DFT results

[r2SCAN on r2SCAN+rVV10 geometries] bare α-Al₂O₃ (0001) substrate, surface Al atom (bonded to 5 O; 1.6 Å below the adsorbate-free surface's top heavy atom; one of 2 alike) beside intact adsorbed WOCl4, coverage 0.73 per nm² (remark: partly dissociated, with a bond stretched by over 18%; at best metastable, as a reacted form is lower; a bond of the surface opens): net Bader charge of the aluminum atom in the ground state = 2.50 e, Al Bader charge (core-hole state, incl. hole charge) = 2.96 e, range of initial-state Al 2p3/2 core-level shifts among like atoms (max − min) = 0.15 eV